Calculated properties

According to r2SCAN, a Ga atom (bonded to 5 O; 3.01 Å from the defect) at an O vacancy holding one H (charge -1; as H on metal; the missing O was bonded to 1 In and 2 Ga; nearest metals Ga at 1.5 Å, Zn at 1.6 Å, Zn at 2.3 Å, Ga at 2.5 Å and Ga at 3.0 Å) in amorphous-phase InGaZnO4 (remark: not checked against measurements; a learned potential made the glass; metals trap two of the electrons, and in HSE06 such forms are almost never as stable as charge +1; without the cell's charged background, about 0.2 eV higher per unit of positive charge; with the core hole its sign may differ) has an initial-state gallium 1s core-electron binding energy minus its mean value in the film without defects of 0.04 eV and a Ga 1s binding energy shift without final-state effects, relative to the same atom in the absence of the defect of -0.05 eV.